Calculated properties

According to rev-vdW-DF2, a sheet of HfSnS2Se2 has a ΔE_f of -0.87 eV/atom.
At the DFT-PBE level, ordered In0.5Al0.5N [P3m1] (remark: doubtful: it includes the strain energy of another functional's geometry) shows a ΔE_f of -0.49 eV/atom.